freestanding Hf0.5Zr0.5O2 membrane with (-111) faces and 5 cation layers, derived from the monoclinic P21/c polymorph, alternating planes of hafnium and zirconium, uptake of 5 H2O per 44 Å² cell on each face by LDA on r2SCAN+rVV10 geometries (remark: not checked against measurements; some molecules are loosely bound and turn easily; sensitive to the arrangement of H) -> absolute value of the vacuum-level discontinuity across the film 0.11 eV
free-standing (010) slab of polar orthorhombic (Pca21) HfO2 with 6 cation layers, c-axis polarization, 1 HCl added to each side of the slab, in-plane cell area 26 Å² by HSE06 on r2SCAN+rVV10 geometries (remark: not checked against measurements; sensitive to the arrangement of H) -> absolute value of the vacuum-level discontinuity across the film 0.00 eV, IE shift vs. bare film (from bulk E_v, avg. of both faces) 0.72 eV
free-standing (112) slab of tetragonal (P42/nmc) ZrO2 with 8 cation layers, hkl in the 3.6 × 3.6 × 5.2 Å cell setting, 3 H2O/37 Å² adsorbed on each face by PBEsol on r2SCAN+rVV10 geometries (remark: not checked against measurements; it may have no barrier to the lower form; some molecules are loosely bound and turn easily; sensitive to the arrangement of H; only metastable) -> absolute value of the vacuum-level discontinuity across the film 0.00 eV